Calculated properties

DFT-r2SCAN gives MgBe2Te3 (Cmc21) a shear elastic modulus of 27 GPa and an elastic modulus (E) of 69 GPa.
DFT-r2SCAN gives a (101̄3) slab of GaZnDy (P6₃/mmc) an E_surf of 1.31 J/m².
DFT-r2SCAN gives a (100) slab of Pd₇Mn₃ (C2/m) a work function φ of 4.31 eV.
DFT-r2SCAN gives AgGa3As2Se2 (Fmm2) a cell volume per atom of 23.9 Å³ per atom.
r2SCAN+rVV10 predicts that RhPS (P213) has a formation energy of -0.87 eV atom⁻¹.
r2SCAN+rVV10 gives SnHgCa (P6₃mc) a cell volume per atom of 25.8 Å³ per atom.
DFT-HSE06 gives V6O11 (P-1) a net magnetization of 0.47 Bohr magnetons per atom.
r2SCAN+rVV10 predicts that BaLaAuS3 (Cmcm) has a formation energy of -1.90 eV atom⁻¹.
derived from the RPA on the spins' coupling (on r2SCAN+U's orbitals) gives RuY₃O₆ (R3̄) a RPA stabilisation of the most favourable antiparallel state with respect to the ferromagnet of 0.4 meV per magnetic atom.
PBEsol against the same mixture relaxed again gives Co₂HfB₂ (I4/mmm) (compare: mixture) an E(compound) − E(competing-phase mixture) in PBEsol of -104 meV per atom.
DFT-r2SCAN gives MnAu (P4/mmm) a maximum local magnetic moment of 4.20 Bohr magnetons, a saturation magnetization of 0.00 T, an absolute value of the spin polarization at EF of 0.00 % and an energy gain of the FM state over the most stable alternative spin configuration of -115 meV per magnetic atom. In experiments on it, the ordered moment is 3.5 μB (distorted CsCl type, for Mn).
DFT-r2SCAN predicts that Co₂FeMn (Fm3̄m) has a net magnetization of 2.27 Bohr magnetons per atom.